Compound; Space group; System; measured; Method; Remark; Magnetic moment per atom [μB/atom]
TaNbFe4Pt2; P4/mmm, No. 123; (1,1) superlattice; -; LDA; -; 0.65
GdScCu4; Pmma, No. 51; (1,1) superlattice; -; r2SCAN; -; 1.23
Ta2Nb2Mn3Fe; Pmm2, No. 25; (2,2) superlattice; -; SCAN+rVV10; -; 0.14
ordered Zr0.5Ti0.5Mn2; F-43m, No. 216; -; -; mBEEF; doubtful; 0.61
Ta2Co3Ru; R-3m; -; -; r2SCAN; doubtful; 0.79
MnCoFe2; P4/mmm, No. 123; (1,1) superlattice; -; LDA; -; 1.73
TaFe2Pt; P4/mmm; -; -; PBEsol; -; 0.68
Zn2VSe4; I-4, No. 82; -; -; r2SCAN; -; 0.14
Cu3Au-type MnNi3; -; -; saturation moment per atom = 1.1 μB (Cu3Au type, 0 K, ordered state); LDA; -; 0.97
CoNiCuSn; Amm2; 1 + 1 superlattice; -; LDA; -; 0.00
Ti4CrWAl4; P4/m, No. 83; -; -; r2SCAN; -; 0.31
MgZrCo4; F-43m, No. 216; -; -; r2SCAN; -; 0.88
TaNbCo8Cu2; P-4m2, No. 115; (2,2) superlattice; -; PBEsol; -; 0.39
PuIr3B2; P6/mmm, No. 191; -; -; PBEsol; -; 0.86
MnPtNi6; P4/mmm, No. 123; (1,1) superlattice; -; LDA; -; 0.61
Fe6Sc2N; P4/mmm, No. 123; -; -; PBEsol; -; 1.05